With DFT (LDA), we obtain for the (010) surface of MgCd3O4 (Cm) (5.3 Å film) (remark: doubtful: it includes the strain energy of another functional's geometry) a surface energy of 1.08 J/m2.
Calculations on the (11-20) surface plane of ilmenite-type LiTaO3 (7.9 Å film) with AM05 yield a surface energy of 1.08 J/m2.
Calculations on the (110) surface plane of cesium strontium chloride (CsSrCl3) (Cmcm, #63) (12.4 Å film) with HSE06@PBE yield a calculated smallest direct gap of 6.072 eV.
Calculations on the point defect I_Te (site 2 of 2) in ordered ZrS0.5SeTe0.5 (P3m1, #156) (1 in 8) with DFT (r2SCAN) yield a density of states within about 0.4 eV of the Fermi level of 0.312 states/eV per atom.
With RPBE, we obtain for the point defect Sb_P in antifluorite Ir2P (1 in 8) a density of states within about 0.4 eV of the Fermi level of 0.349 states/eV per atom.
Calculations on Mn5Si3-type Nb5Si3 with DFT-PBE yield a density of states within about 0.4 eV of the Fermi level of 0.706 states/eV per atom.
With DFT (r2SCAN), we obtain for the point defect Ga_Sc[0] in Sc-Ta-Pt-Ga compound ScTaPt2Ga2 (Pmc21, #26) (24-atom cell, from the pure elements) a defect formation energy of 2.85 eV.
With DFT (LDA), we obtain for alpha-CdSO4 (Pmn21) a calculated band gap of 3.05 eV.
Calculations on the point defect Ga_Ge in ordered Ge0.2Si0.8C (P3m1, #156) (1 in 4) with DFT-PBE yield a calculated widest gap near the Fermi level of 1.308 eV and a calculated gap between filled and empty levels of 0.000 eV.
With PET-OMat-S (machine-learned potential), we obtain for the point defect Ti_i[0] in NASICON-type CaTi4P6O24 (35-atom cell, from the pure elements) a defect formation energy of -0.53 eV.
With PET-OMAD-S (machine-learned potential), we obtain for yttrium scandium indium nitride (YScIn2N4) (Cm, #8) an energy of formation of -0.88 eV/atom.
With DFT-PBEsol, we obtain for ilmenite-type MgSnO3 (R-3, #148) an energy of formation of -2.14 eV/atom.